Calculated properties

amorphous InGaZnO4 of low density (4.75 g/cm³), O atom (bonded to 3 In; 3.63 Å from the defect) at an O vacancy (charge 0; the missing O was bonded to 3 In and 1 Ga; nearest metals In at 1.6 Å, In at 2.2 Å, In at 2.5 Å, Ga at 2.6 Å and Zn at 3.4 Å)
functional: DFT-r2SCAN
remark: not checked against measurements; a learned potential made the glass; with the core hole its sign may differ
initial-state chemical shift of the O 1s binding energy from its mean in the defect-free film: -0.35 eV
initial-state ΔBE(O 1s) vs. the same atom without the defect: -0.04 eV